## orthorhombic yttrium zinc germanide (Y3Zn9Ge2) (#71)
r2SCAN results
interband imaginary permittivity ε″ at 0.5 eV: 65
interband imaginary permittivity ε″ at 0.75 eV: 48
interband imaginary permittivity ε″ at 1 eV: 45
interband imaginary permittivity ε″ at 1.25 eV: 34
interband imaginary permittivity ε″ at 1.5 eV: 28
interband imaginary permittivity ε″ at 2 eV: 23